the reaction HCOOH* → HCO* + OH* on Mo(110) precovered with 5.3 Cl per nm² (1.12 nm² cell) was studied in rev-vdW-DF2 (remark: this method missed its lab check on clean surfaces' barriers; the layer rearranges into a higher form than its reference, and a lower one may exist; any barrier to entering the layer is left out), where its E_a,app (from the gas-phase reactant) equals -0.74 eV.

F⁻ formation from gaseous TiHF by electron-induced ion-pair dissociation, leaving TiH⁺ was studied in CCSD(T)//ωB97X-D3(BJ) (remark: not checked against measurements), where its 0 K thermochemical threshold energy equals 9.71 eV.

AlBrCl3 surface species on an Al3Ta(110) slab with aluminum termination was studied in optB88-vdW//rev-vdW-DF2 (remark: the same calculation in rev-vdW-DF2 missed its lab check), where its energy of formation from Al(s), HBr(g), HCl(g) and H2(g) equals -7.11 eV.

Within r2SCAN+rVV10, a surface O atom (bonded to H and 2 Hf; 0.2 Å above the adsorbate-free surface's top heavy atom) beside reacted H2O (split into OH (on Hf) and H (on O)) on bare monoclinic HfO2(001) (coverage 0.95 per nm²) (remark: the surface is metastable, as it has a lower form; other products may be lower) is found to have an O–H bond length of 0.96 Å, a shortest O–Hf bond length of 2.07 Å and a longest O–Hf bond of 2.34 Å.

gaseous Mg(NHMe)2 was studied in PBE0-D3(BJ), where its Mg-N bond distance, center to ligand equals 1.890 Å, its q(Mg) of the central atom, IAO equals 1.62 e and its QTAIM charge on the central Mg equals 1.69 e.

Within ωB97M-V//ωB97X-D3(BJ), the reaction HfF(OH)3(g) → Hf(OH)3(g) + F(g) (remark: not checked against measurements) is found to have a bond dissociation energy at 0 K of 6.95 eV.

Within CCSD(T)//ωB97X-D3(BJ), the gas-phase silylation Cu(Me-amd) + SiH4 → Cu(SiH3) + HMe-amd (HMe-amd: N,N'-dimethylacetamidine, Me-amd: N,N'-dimethylacetamidinate) (remark: not checked against measurements; the saddle lies below the separated products; its basis overbinds saddles with such heavy atoms, so the barrier is probably too low) is found to have an enthalpy of activation at 298 K (singlet pathway, from separated reactants) of -19.9 kJ mol⁻¹.

gaseous Rh(OH)3 (name: trihydroxorhodium) was studied in B2GP-PLYP-D3(BJ)//ωB97X-D3(BJ) (remark: not checked against measurements), where its ionisation energy (vertical) equals 9.19 eV, its adiabatic IE equals 9.01 eV, its vertical EA equals 0.75 eV, its EA_ad equals 1.90 eV and its vertical detachment energy of the anion equals 2.86 eV.

Within HSE06-D3(BJ)//r2SCAN+rVV10, the reaction butanal → butanal* (bound by its C and its O) on hydroxylated monoclinic ZrO2(-111), with 4.5 bridging OH per nm² (1.33 nm² cell) (remark: r2SCAN+rVV10 missed its lab check on barriers) is found to have a transition-state energy relative to the separated reactants of -1.10 eV.

Within a collision-limit estimate on ωB97M(2)//PBE0-D3(BJ), the gas-phase reaction GeCl4 → GeCl3 + Cl (remark: not checked against measurements) is found to have an upper limit of log10 k∞ (k∞ in s⁻¹) at 200 °C of -23.5, an upper limit of log10 k∞ (k∞ in s⁻¹) at 300 °C of -16.3 and an upper limit of log10 k∞ (k∞ in s⁻¹) at 400 °C of -11.3.

the gas-phase dissociation GaEt2Cl → GaEtCl + C2H5 was studied in ωB97M-V//ωB97X-D3(BJ) (remark: not checked against measurements), where its bond dissociation energy at 0 K equals 2.94 eV.

One H2 molecule in amorphous InGaZnO4 (at one cell's bottleneck, centred 1.51 Å from the nearest atom of the undisturbed glass, closest contact H to O 1.86 Å, at the transition state) was studied in r2SCAN+rVV10 (remark: a learned potential made the glass; bonds of the glass change; for the intact gas, which may also react with the glass; the gas reacts beyond the saddle), where its rigid-host harmonic ω_max of the guest equals 3860 cm-1, its guest harm. vib. freq. (2nd highest, glass fixed) equals 1050 cm-1, its guest harm. vib. freq. (3rd highest, glass fixed) equals 850 cm-1, its 4th highest harmonic frequency of the guest (host atoms fixed) equals 770 cm-1 and its 5th highest harmonic frequency of the guest (host atoms fixed) equals 680 cm-1.

Within r2SCAN, interstitial H in Mo3Al (Pm-3n) (another low site, H next to 4 Mo, 1.75 Å from the nearest ideal Mo site) is found to have a minimum H-Mo distance of 1.82 Å.

H3O⁺-assisted cleavage of the Zr–N bond in Zr(OH)3-NH2 (a model cluster for the oxidized zirconium nitride surface) by HF in water (1 M pre-complexed etchant, +3 explicit H2O, new metal-ligand bond forms first) was studied in ωB97M-V/SMD//B3LYP-D4 (remark: this method missed its lab check; the change with temperature is unreliable; the metal has fewer neighbors than in many solids, so may react far more easily than its film; the metal may hold too few waters; ωB97M-V's barriers on metals are below measured ones), where its Gibbs free energy of activation ΔG‡ at 80 °C for the greatest climb from the reactants or any previously reached minimum equals 45.2 kJ mol⁻¹ and its log10 k (Eyring, per bond, k in s⁻¹, 80 °C, 1 M preassociated etchant) equals 6.2.

A surface Al atom (bonded to 3 O, and to O of the adsorbate; 0.4 Å above the adsorbate-free surface's top heavy atom) beside reacted AlMe2(OiPr) (split into C4H10AlO (on Al and O) and CH3 (on Al)) on pristine (0001) facet of α-phase Al2O3 (adsorbed at an areal density of 0.73/nm²) was studied in r2SCAN on r2SCAN+rVV10 geometries (remark: other products may be lower), where its ground-state Bader charge of Al equals 2.48 e and its atoms-in-molecules (AIM) charge on Al with the core vacancy present and its charge counted equals 2.94 e.

Within BEEF-vdW on rescaled rev-vdW-DF2 geometries, Zn in place of one Ta atom in the top plane of the Ta(110) surface (remark: the same calculation in rev-vdW-DF2 missed its lab check on pure metals) is found to have a Zn-for-Ta substitution energy vs. solid zinc and tantalum of -0.33 eV and an E_seg (vs. equivalent site 4.6 Å deep, negative when this site is preferred) of -0.78 eV.

Within ωB97M-V//ωB97X-D3(BJ), gaseous SnH3F (name: fluorotrihydridotin) is found to have a H 1s component of the MO emptied upon vertical ionization of 52 %, a F 2p component of the MO emptied upon vertical ionization of 23 %, a Sn 5p component of the MO emptied upon vertical ionization of 21 % and a √⟨r²⟩ of the orbital emptied upon vertical ionization of 1.8 Å.

One impact of a neutral 25 eV Ar atom on clean W(110) (target at 0 K, bombarded at normal incidence, line of incidence 0.87 Å from W in the surface plane and 0.84 Å from W 2.1 Å beneath it, depth zero at the highest host atom, negative on the vacuum side) was studied in r2SCAN molecular dynamics (remark: one trajectory, not a mean), where its instantaneous slab kinetic energy (t = 1.2 fs) equals 0.00 eV, its instantaneous slab kinetic energy (t = 7.1 fs) equals 0.00 eV, its instantaneous slab kinetic energy (t = 13 fs) equals 0.00 eV, its instantaneous slab kinetic energy (t = 19 fs) equals 0.00 eV, its instantaneous slab kinetic energy (t = 25.3 fs) equals 0.11 eV and its instantaneous slab kinetic energy (t = 30 fs) equals 1.60 eV.

Within ωB97M-V//ωB97X-D3(BJ), the ligand redistribution TiCl4(g) + SiH2I2(g) → TiCl3I(g) + SiH2ClI(g) (remark: not checked against measurements) is found to have an enthalpy of activation at 298 K (singlet pathway, from separated reactants) of 103.3 kJ mol⁻¹.

the gas-phase reaction HCl + cyclo[CH2SiH2CH2SiH2] → CH3SiH2CH2SiH2Cl (second reactant: a molecular model of a carbosilane ring of two Si; surface modeled: a low-k organosilicate) was studied in ωB97X-D3(BJ), where its q(Si) at the reaction center of the product molecule (Hirshfeld) equals 0.34 e.

Within HSE06 ΔSCF on r2SCAN+rVV10 geometries, a C atom (bonded to 3 H and C; one of 2 alike) of gaseous chlorodiethylaluminium (AlEt2Cl) (molecule in vacuo) (remark: its lab check passed, but lacked some of these elements) is found to have a C 1s binding energy (referenced to the vacuum level, calibrated to one measured line) of 290.54 eV and a carbon 1s core-electron binding energy shift (ΔCEBE) from C bonded to 4 H in gaseous CH4 of -0.30 eV.

A Zr atom (in C11H24N3Zr; bonded to 3 N and 5 C, and to O of the surface) of reacted ZrCp(NMe2)3 (turned into C11H24N3Zr (with H from the slab, on O)) on non-crystalline SiO2 carrying 4.1 OH per nm² of surface (adsorbed at an areal density of 0.69/nm²) was studied in PBEsol ΔSCF on r2SCAN+rVV10 geometries (remark: its lab check passed, but had no case like this; one small patch, and a learned potential made the glass; the surface is metastable, as it has a lower form; its calibration, in a metal, may not carry over; other products may be lower; less sure for a transition metal in a compound), where its binding energy E_b of the zirconium 3d5/2 level with respect to the vacuum level of the surface without adsorbates (calibrated to one measured line) equals 185.63 eV.

neutral loss of SiH3 on electron ionization of gaseous Si(SiH3)F2 (products: SiF2⁺ + SiH3 + 2 e⁻) was studied in PBE0-D3(BJ)//ωB97X-D3(BJ) (remark: not checked against measurements), where its 0 K thermochemical threshold energy equals 11.98 eV.

A surface Ti atom (bonded to H and 8 Si, and to C and Al of the adsorbate; 0.1 Å above the adsorbate-free surface's top heavy atom) beside intact adsorbed AlMe3 on TiSi2(001) (Strukturbericht C54, clean surface) (adsorbed at an areal density of 0.64/nm²) was studied in RPBE ΔSCF on r2SCAN+rVV10 geometries (remark: its lab check passed, but had no case like this; the thin slab distorts; the surface is metastable, as it has a lower form; its calibration, in a metal, may not carry over; a bond of the surface opens), where its Ti 2p3/2 core-level binding energy (CLBE, Fermi-level reference, aligned to one measured peak) equals 454.03 eV.